Simulation summary

We ran PBEsol on HSE06 geometries on Ga on Al's site next to Hf on Al's site in wurtzite AlN (P63mc) (charge 0, spin 1/2, about C1 symmetry, nucleus: Al with 4 N at 1.87 to 1.89 Å, 3.27 Å from the atom with the most spin) (remark: the isotropic part lacks core polarization) and found that its a_iso(²⁷Al) is 42.4 MHz and its axial part b of the aluminum-27 hyperfine interaction (A∥ = A_iso + 2b) is 1.31 MHz.